1. MgCuPI (space group Pmm2): PBE (remark: doubtful) electronic density of states near the Fermi level (within about 0.4 eV) 0.411 states/eV per atom
2. MgLiBi (space group F-43m): BLYP calculated band gap 0.00 eV [experimental value: band gap = 0.4 eV (antifluorite type)]
3. Sn₂ZnO₃ (space group C2/m): LDA (remark: doubtful) me* 0.62 m_0
4. In₃P₂Sb (space group Imm2), (100) face, d_slab = 8.7 Å: PBEsol EA 4.00 eV
5. TiIrSi₂ (space group Pmn2₁), (100) face, d_slab = 5.9 Å: PBEsol electronic density of states near the Fermi level (within about 0.2 eV) 0.624 states/eV per atom
6. Ga₂Al₂GeO₈ (space group C2/m): HSE06@PBE calculated largest eigenvalue gap in the neighborhood of the Fermi level 4.945 eV, calculated HOMO-LUMO gap 4.945 eV
7. ZrS (space group Pmmn), with +1% equibiaxial strain applied parallel to (100): PBEsol electronic density of states near the Fermi level (within about 0.4 eV) 0.612 states/eV per atom
8. ordered MoS₁.₅Se₀.₅ (space group P2₁/m), sheet, 3-layer-thick film: LDA (remark: doubtful) ionization energy 5.25 eV
9. Ge7Si (space group C2/m): PBE+D3 (remark: doubtful: it includes the strain energy of another functional's geometry) formation enthalpy 0.02 eV/atom
10. Y₃In₃Ga₂N₈ (space group Cm): SevenNet-0+D3(BJ) (machine-learned potential) formation enthalpy -0.68 eV/atom
11. In3GaTeSe3 (space group P3m1): HSE06@PBE calculated largest eigenvalue gap in the neighborhood of the Fermi level 0.938 eV, calculated HOMO-LUMO gap 0.938 eV
12. cubic LiI, (110) face, d_slab = 12.8 Å: PBEsol+D3 EA 1.72 eV [experimental value: LiI (Fm-3m): electron affinity = 1.4 eV]
13. ZrNi4As2 (space group P42/mnm), (001) surface, 9.3 Å film: WC (remark: doubtful: it includes the strain energy of another functional's geometry) surface energy 1.98 J m⁻²
14. Ga₅AlN₆ (space group P31m), neutral Ga-site vacancy (site 2 of 2), calculated in a cell of 36 atoms: PBE+D3(BJ) total spin moment ms of the cell 3 μ_B, largest atomic spin magnetic moment 0.240 μ_B
15. AgBiS₂ (space group R-3m): HSE06 calculated band gap 1.81 eV [experimental value: AgBiS2 (phase not stated): optical gap = 0.9 eV (reflectivity)]
16. Ti3Co4Al5 (space group Pm): PBEsol calculated band gap 0.00 eV